Calculated properties

| Crystal | Symmetry | Case | Functional | Remark | Result |
|---|---|---|---|---|---|
| amorphous Ga2O3 | - | Ga atom (bonded to 4 O at 1.84 to 1.90 Å) (the lower in coupling of 2 such), defect-free, quenched sample 4 | HSE06 on r2SCAN geometries | such values missed their lab check; a learned potential made the glass | C_Q (e²qQ/h) of ⁷¹Ga 12.8 MHz |
| cubic Sc2O3 | Ia-3 | vacancy of O next to a vacancy of Sc, charge -1, on the Sc site with 6 O at 2.08 to 2.16 Å | r²SCAN | - | Bader atomic charge at a single O site (distance to defect centre: 3.3 Å) -1.32 e; Bader atomic charge at a single Sc site (distance to defect centre: 3.4 Å) 2.07 e; Bader atomic charge at a single O site (distance to defect centre: 3.4 Å) -1.41 e; Bader atomic charge at a single Sc site (distance to defect centre: 3.5 Å) 2.07 e; Bader atomic charge at a single O site (distance to defect centre: 3.5 Å) -1.41 e; Sc Bader charge (mean of 2 atoms, 3.8 Å from defect centre) 2.06 e |
| H/Si(100)-(2×1) (1 ML, one H per dimer atom) | - | surface Si atom (bonded to 3 Si, and to In of the adsorbate; level with the adsorbate-free surface's top heavy atom) beside the adsorbed product of the step Si-H* + InMe3 → Si-InMe2* + CH4, coverage 0.85 per nm² | PBEsol ΔSCF on r2SCAN+rVV10 geometries | its lab check passed, but had no case like this; the product may have lower forms | Si 2p3/2 core-electron binding energy (CEBE) from the adsorbate-free substrate's vacuum level on a scale anchored to one measured line 103.89 eV; Si 2p3/2 binding energy shift relative to the substrate peak -0.10 eV |
| reaction Al(CH3CH(CH2)CH3)(iPr-amd)* → Al(CH3CH(CH2)CH3)* + iPr-amd* on Al/Ni-terminated NiAl(110) | - | iPr-amd: N,N'-diisopropylacetamidinate | harmonic transition-state theory on rev-vdW-DF2 | this method missed its lab check on barriers; the saddle has no imaginary mode on a rigid slab; DFT didn't follow the whole path | log10 k_fwd (s⁻¹) at 200 °C 3.9; log10 k_fwd (s⁻¹) at 300 °C 5.6; log10 k_fwd (s⁻¹) at 400 °C 6.7; log10 k_b (s⁻¹ per site, unit coverages) at 300 °C 8.7 |
| Cu2O(100) model of the Cu native oxide, with 5.6 bridging OH sites per nm² | - | reaction O-H* + RuO4 → O* and (RuO4·H)*, 1.43 nm² cell | optB88-vdW//r2SCAN+rVV10 | r2SCAN+rVV10 missed its lab check on barriers; an electron probably moves on adsorption; its electronic state is in doubt | activation barrier from the adsorbed state 0.64 eV |
| the aqueous conversion of [La(NH3)(OH)(H2O)7]²⁺ (tricapped trigonal prismatic, singlet) to [La(NH3)(OH)(H2O)6]²⁺ (square antiprismatic, singlet) | - | balanced by liquid water | r2SCAN-D4/SMD//B3LYP-D4 with no outer waters | not checked against measurements | standard-state Gibbs free energy change (25 °C) -5.6 kJ mol⁻¹ |
| short-circuited Pt(001)/BaTiO3(001)/Pt(001) capacitor with a tetragonal P4mm film | - | 21 cation planes thick, ending in TiO2, fcc Pt strained to fit the film, abrupt single-domain model, planes counted from the interface that the polarization points away from | r2SCAN+rVV10 | not checked against measurements | average atoms-in-molecules (AIM) charge per cation in cation layer 19 2.28 e; average atoms-in-molecules (AIM) charge per cation in cation layer 20 1.56 e; average atoms-in-molecules (AIM) charge per cation in cation layer 21 2.12 e |
| amorphous In-Ga-Zn oxide (In:Ga:Zn = 2:1:3) | - | O atom (bonded to 4 In; 2.52 Å from the defect) at an O vacancy (charge 0; the missing O was bonded to 2 In, 1 Ga and 1 Zn; nearest metals Ga at 1.7 Å, In at 2.1 Å, In at 2.4 Å, Zn at 2.7 Å and Zn at 2.9 Å) | HSE06 on r2SCAN geometries | such values missed their lab check; a learned potential made the glass; it may ionize in a larger cell | electric quadrupole coupling constant C_Q of the O-17 nucleus -3.62 MHz |
| single gas-phase pair of neutral Rh and Ta atoms | - | lowest electronic state found, classical scattering by the repulsive part of the potential, by centre-of-mass energy | scalar-relativistic LDA | not checked against measurements | σ_m at 100 eV 4.64 Å²; σ_m at 300 eV 3.19 Å²; σ_m at 1000 eV 1.92 Å²; σ_m at 3000 eV 1.09 Å² |
| gas-phase dissociative ionization e⁻ + RuCpEt → RuEt + Cp⁺ + 2 e⁻ | - | - | r2SCAN-D4//ωB97X-D3(BJ) | not checked against measurements; a species has a lower, rearranged form | E_th (thermochemical, 0 K) 12.30 eV |
| TiN(111), with a full layer of O in the places of the next N, and H on one O in three, carrying the product of Mo(CO)6 → Mo(CO)5* + CO | - | H2 adsorbed, 0.93 nm² cell | r2SCAN+rVV10 | the precursor's own reaction is doubtful | closest H···H contact between the adsorbed molecule and the surface 2.20 Å; net charge of the adsorbed molecule by Bader charge analysis 0.01 e |
| (100)-oriented orthorhombic Hf0.5Zr0.5O2 on amorphous SiO2 | - | Hf atom (bonded to 6 O at 2.05 to 2.10 Å; 2.3 Å from the defect's centre; 4.2 Å into the orthorhombic Hf0.5Zr0.5O2 from the interface) at an O vacancy (charge +2; 3.0 Å into the orthorhombic Hf0.5Zr0.5O2 from the interface) in a stack | HSE06 ΔSCF | atoms' shifts narrowly missed their lab check; one small model of the interface; the alloy is an ordered stand-in; the frozen core made Hf's shifts 21% too large in test molecules | Hf 4f core-level shift (CLS) referenced to the same atom in the defect-free cell 0.49 eV |
| amorphous InGaZnO4 | - | Zn atom (with a share of the trapped electrons; neighbours O at 1.92, 2.08 and 2.19 Å; nearest metal Ga at 2.41 Å; 2.47 Å from the defect) at interstitial H (charge -1; as a hydroxyl; nearest metals Zn at 2.5 Å, Zn at 2.6 Å, In at 2.6 Å, In at 2.8 Å and Ga at 2.9 Å) | LAK ΔSCF on r2SCAN geometries | not checked against measurements; a learned potential made the glass; metals trap two of the electrons, and in HSE06 such forms are almost never as stable as charge +1; includes a lasting rearrangement of the glass; without the cell's charged background, about 0.2 eV higher per unit of positive charge | XPS chemical shift ΔE_b of the Zn 2p level relative to its mean in the defect-free film -0.03 eV |
| WSi2 (tungsten disilicide) | #139 | freestanding 2.97-nm-thick (101)-oriented thin film, 30 atomic layers, both faces Si-terminated and cut 0.99 Å above the next W layer | r²SCAN | this method missed its lab check on elements' work functions | work function 5.11 eV |
| perovskite BaTiO3 with 5 Hf for Ti in 8 formula units | - | one quasi-random cell, stress-free, space group Amm2 | DD-PBE0 on r2SCAN+rVV10 geometries | not checked against measurements | calculated energy gap 4.48 eV |
| HF + Si(OH)3(NH2) → NH3 + SiF(OH)3 (in water) | - | undissociated molecules at 1 mol/L in pure water, no explicit solvent | DLPNO-CCSD(T)/CBS//B3LYP-D4 plus ωB97M-V/SMD solvation | checked against only a few measurements; the continuum hydrates HF too weakly | Gibbs free energy of reaction at 25 °C -80.0 kJ mol⁻¹ |